Compound, Space group, Method, Remark, Result
CuFe₂IO₆, "R3, no. 146", r²SCAN+rVV10, doubtful, harmonic average of the effective mass of holes over crystal directions 6.879 m0
Mg3Pb2HgS6, P3m1, PBEsol, -, harmonic average of the effective mass of holes over crystal directions 0.930 m0
Cs₂Au₂HfSe₃S, "P1, no. 1", mBJ, doubtful, harmonic average of the effective mass of holes over crystal directions 0.764 m0
In3AlSb3As, Cm, r²SCAN, -, harmonic average of the effective mass of holes over crystal directions 0.079 m0
Mg₃Cd₂ZnTe₆, "P4̄m2, no. 115", r²SCAN, -, harmonic average of the effective mass of holes over crystal directions 0.345 m0
Zr₃S₂Se₄, "P3m1, no. 156", rVV10, -, harmonic average of the effective mass of holes over crystal directions 0.271 m0; G_Hill 22.80 GPa; E_VRH 56.62 GPa; single-crystal elastic constant C11 113.7 GPa; single-crystal elastic constant C12 25.32 GPa
BaAl2SnO6, P-3m1, r²SCAN+D3(BJ), -, harmonic average of the effective mass of holes over crystal directions 2.927 m0
NaAsSe₃, "C2/m, no. 12", r²SCAN, -, harmonic average of the effective mass of holes over crystal directions 0.492 m0
LiZrRuP, "F4̄3m, no. 216", r²SCAN, -, harmonic average of the effective mass of holes over crystal directions 0.637 m0
KLi2VSe4, I-42m, PBEsol, -, harmonic average of the effective mass of holes over crystal directions 0.666 m0; G_Hill 9.16 GPa; E_VRH 24.44 GPa; single-crystal elastic constant C11 46.68 GPa; single-crystal elastic constant C12 23.24 GPa; single-crystal elastic constant C13 16.92 GPa
Sr₂SiO₄, "I4/mmm, no. 139", PBEsol, -, harmonic average of the effective mass of holes over crystal directions 1.147 m0; G_Hill 85.52 GPa; E_VRH 213.4 GPa; single-crystal elastic constant C11 233.9 GPa; single-crystal elastic constant C12 94.95 GPa
ordered InP₀.₄As₀.₆, "I4̄m2, no. 119", r²SCAN-L, doubtful: the gap is so narrow that the bands may be inverted, harmonic average of the effective mass of holes over crystal directions 0.060 m0
KVCl₆, "R3̄, no. 148", LDA, doubtful, harmonic average of the effective mass of holes over crystal directions 0.756 m0
Ge2O3, P21/c, LAK, -, harmonic average of the effective mass of holes over crystal directions 1.740 m0
Sr₄Mg₂Sb₃As, "Cm, no. 8", r²SCAN+rVV10, -, harmonic average of the effective mass of holes over crystal directions 0.700 m0
PbNb₂O₆, "C2/m, no. 12", PBEsol+U, -, harmonic average of the effective mass of holes over crystal directions 0.699 m0
AuAlSSe, "I2₁2₁2₁, no. 24", SG4, -, harmonic average of the effective mass of holes over crystal directions 0.815 m0
CaCdZn₂Se₄, "Pmm2, no. 25", r²SCAN, -, harmonic average of the effective mass of holes over crystal directions 0.835 m0
Ba₄Se₂STe, "Pmmm, no. 47", PBEsol, -, harmonic average of the effective mass of holes over crystal directions 0.469 m0; G_Hill 21.97 GPa; E_VRH 55.48 GPa; highest phonon frequency at q = 0 for the cell used in the calculation 182.4 cm-1; Ba₄Se₃Te–Ba₄S₃Te mixing energy (Pmmm endmembers as reference) -4.894 meV per atom; isotropic Poisson ratio (VRH) 0.263
Sr₄O₂IBr₃, "Cm, no. 8", WC, doubtful, harmonic average of the effective mass of holes over crystal directions 1.742 m0
Ba₃AlO₄F, "I4/mcm, no. 140", AK13, -, harmonic average of the effective mass of holes over crystal directions 2.292 m0
CsHgBrCl₂, "P2₁/m, no. 11", LAK, doubtful, harmonic average of the effective mass of holes over crystal directions 2.477 m0
La₂Pb₂S₃OCl₂, "Pm, no. 6", r²SCAN, doubtful, harmonic average of the effective mass of holes over crystal directions 1.913 m0
HgZn₃SeTe₃, "Pmm2, no. 25", PBEsol, doubtful, harmonic average of the effective mass of holes over crystal directions 0.436 m0
ordered WS₁.₅Te₀.₅, "Pm, no. 6", optB88-vdW, -, harmonic average of the effective mass of holes over crystal directions 0.907 m0
PbSnSSe, "Cm, no. 8", r²SCAN, -, harmonic average of the effective mass of holes over crystal directions 0.429 m0; G_Hill 14.21 GPa; E_VRH 35.59 GPa; isotropic Poisson ratio (VRH) 0.253; longitudinal wave velocity of the polycrystalline aggregate 2.562 km/s
BaCaAg₂Te₂F₂, "P4mm, no. 99", PBEsol, -, harmonic average of the effective mass of holes over crystal directions 0.415 m0; G_Hill 20.75 GPa; E_VRH 55.15 GPa; single-crystal elastic constant C11 92.95 GPa; single-crystal elastic constant C12 34.98 GPa
Sr2AlTaO6, I4/m, HLE16, doubtful, harmonic average of the effective mass of holes over crystal directions 1.440 m0
CdAl₂SeTe₃, "P1, no. 1", r²SCAN+D4, -, harmonic average of the effective mass of holes over crystal directions 0.760 m0
GaAlNP, "Cc, no. 9", TM, doubtful, harmonic average of the effective mass of holes over crystal directions 0.415 m0
Ba₂TiOS₃, "Immm, no. 71", r²SCAN, -, harmonic average of the effective mass of holes over crystal directions 0.639 m0
Sn₂GeS₅Se, "P3m1, no. 156", TASK, -, harmonic average of the effective mass of holes over crystal directions 0.533 m0